{"formula": "monoclinic hafnium dioxide", "case": "sulfur–magnesium complex (S_O–Mg_Hf), charge +2, at a 3-fold site of O, C1 symmetry, local vibrational mode: the 2nd highest of 2, mainly a stretch of O-S", "xc": "r²SCAN", "remark": "may lie within the host's longitudinal optical band", "mode kinetic energy fraction on O at 1.62 Å from the defect's S": 0.61, "mode kinetic energy fraction on the defect S": 0.24}
{"formula": "4H-carborundum", "case": "carbon–arsenic complex (Cᵢ–As_Si), 4H polytype, charge -1, C1 symmetry, local vibrational mode: the highest of 2, mainly a stretch of C-C", "xc": "r²SCAN", "mode kinetic energy fraction on the defect C": 0.59, "fractional contribution to the mode kinetic energy from one C neighbor 1.45 Å from the defect's C": 0.37, "angle of the mode eigenvector to the crystallographic c axis at the defect's carbon atom [deg]": 60}
{"formula": "zinc-blende ZnSe", "case": "vacancy–nitrogen complex (v_Se–N_Se), charge -1, Cs symmetry, local vibrational mode: the 4th highest of 4, mostly of atoms other than the defect's N", "xc": "r²SCAN", "remark": "the structure may be metastable in r2SCAN; may lie within the host's longitudinal optical band", "fraction of the mode's kinetic energy on a Zn atom 1.92 Å from the defect's N atom": 0.27, "fraction of the mode's kinetic energy on a Zn atom 1.98 Å from the defect's N atom (larger fraction of 2 such atoms)": 0.18, "lower of the kinetic energy distribution (KED) fractions for the 2 zinc atoms 1.98 Å from the defect's nitrogen": 0.18, "fraction of the mode's kinetic energy on a Zn atom 1.99 Å from the defect's N atom": 0.17}
{"formula": "α-gallium(III) nitride", "case": "phosphorus–boron complex (P_N–B_Ga), charge 0, Cs symmetry, local vibrational mode: the 5th highest of 7, in a phonon gap", "xc": "r²SCAN", "fraction of the mode's kinetic energy on a P atom 1.96 Å from the defect's B atom": 0.34, "kinetic energy distribution (KED) fraction for the more strongly contributing of 2 N atoms located 1.64 Å from the defect B": 0.14, "mode kinetic energy fraction on the defect B": 0.13, "KE(N)/KE(mode) for N at 1.64 Å from defect B (lower ratio of 2 such atoms)": 0.12, "modal KE fraction (nearby Ga, higher value of 2)": 0.06, "normalised kinetic energy distribution (KED) weight of the Ga atom contributing less to the mode out of 2 nearby": 0.06}